Calculated properties

Task: estimate the AM05 result for intermetallic Ta3Mo2 [Fmmm, no. 69].
Answer: DOS near E_F (about ±0.2 eV) 0.790 states/eV per atom